AlH(CH3)2Cl adsorbed on Al/Cu-terminated η2-CuAl(001) (axes b < c < a) / rev-vdW-DF2 / closest Cl(ads)–Al(surf) contact: 2.36 Å / closest H(ads)–Al(surf) contact: 1.70 Å / Al–C bond distance in the adsorbate: 1.96 Å / Al–Cl bond distance in the adsorbate: 2.33 Å / Al–H bond distance in the adsorbate: 1.70 Å